First-principles data

Q: What does SCAN give for a 2D sheet of ordered BiSbS₀.₅Te₂.₅ (No. 8) (1-layer-thick film)?
A: The ionisation energy is 5.17 eV.

Task: estimate the HSE12 result for a (10-10)-oriented MnHfSb₂ surface (No. 164) (slab thickness = 3.4 Å) (remark: doubtful: it includes the strain energy of another functional's geometry).
Answer: surface formation energy 0.95 J m⁻²